First-principles data

Calculations on the (001) facet of L-Mg₂NF (d_slab = 10.0 Å) with WC yield an electron affinity of 2.16 eV.
Calculations on Ni₆TiGe₆ (P6/mmm) with DFT-r2SCAN yield a density of states within about 0.4 eV of the Fermi level of 0.551 states/eV per atom, a spin polarisation near the Fermi level of -3.56 % and a largest spin moment on one atom of 0.699 μB.
Calculations on cobalt-site nickel in AlCoBe₄ (F4̄3m) (1 out of 8) with DFT-HSE06 yield a computed widest gap near the Fermi level of 0.334 eV and a computed gap between filled and empty levels of 0.000 eV.
With DFT-PBEsol, we obtain for Cu₂AgAu₃ (P4/mmm) a volume of 15.1 Å³ per atom.
With WC, we obtain for CuHf₃ (P4/mmm) a density of states within about 0.4 eV of the Fermi level of 0.925 states/eV per atom.
With PET-OMAD-S (machine-learned potential), we obtain for a neutral vacant indium site in indium(I) selenide (P6₃/mmc) (24-atom cell, In-rich growth conditions) a formation energy of 0.05 eV.
Calculations on the (100) facet of ZnAuMg₂Ba (I4mm) (d_slab = 9.0 Å) with PBEsol+D3(BJ) yield a density of states within about 0.2 eV of the Fermi level of 0.609 states/eV per atom.
Calculations on the (110) facet of TaMg₂N₃ (C2/c) (d_slab = 9.9 Å) with DFT-HSE06 yield an ionization potential of 4.94 eV.
Calculations on IrRu₃S₈ (R3̄) with revTPSS yield a density of states within about 0.4 eV of the Fermi level of 0.353 states/eV per atom.
Calculations on AlIr₂Ca₂ (Immm) with DFT-PBEsol yield a density of states within about 0.4 eV of the Fermi level of 0.478 states/eV per atom.
With DFT (LDA), we obtain for Cr₃Si₄ (I4/mmm) (remark: doubtful: it includes the strain energy of another functional's geometry) a formation energy of -0.38 eV per atom.
Calculations on silver-site gold in AgLiSO₄ (I4̄) (1 out of 5) with DFT-r2SCAN yield a lattice constant a of 5.149 Å, a lattice constant c of 7.325 Å, a mean distance from the doped site to its 4 nearest neighbours of 2.509 Å and a change in volume per atom of 0.438 %.